Computed values

Compound; Symmetry; Method; E_form [eV per atom]
Ba2Cd; I4/mmm, tetragonal; r2SCAN+rVV10; -0.25
Sc2FeGa8; P4/mmm, tetragonal; r²SCAN; -0.41